First-principles data

crystal & case & theory & remark & relative Gibbs energy of the pre-reactive complex (25 °C, separated reactants as zero) [kJ/mol] & relative free energy of the transition state with respect to the separated reactants, Si-O forms, Si-Si breaks and H transfers, 25 °C [kJ/mol] & relative free energy of the product complex (PC) at 25 °C, with the sum of the isolated reactants set to zero [kJ/mol] \\
\hline
the aqueous cleavage of the Si-Si bond of SiH-Si at a corner of a ten-atom cage cut from silicon and capped with H, as on a (111) face (a cluster model of silicon) by acid hydrolysis with H3O⁺ & 3 further explicit waters, etchant at 1 mol/L, direct path with no adduct & r²SCAN-D4/SMD//B3LYP-D4 & this method missed its lab check; probably too high, as the hydronium must stay beside the bond & 36.3 & 190.9 & 17.3 \\